First-principles data

Crystal  Symmetry  Functional  V/N [Å³ per atom]
Sc6SnGeN  F-43m, No. 216  MS-B86bl  20